Calculated properties

HSE06@PBE gives monoclinic LaMg4NaP4 (space group P2/m, monoclinic) a theoretical direct gap E_g,dir of 1.632 eV.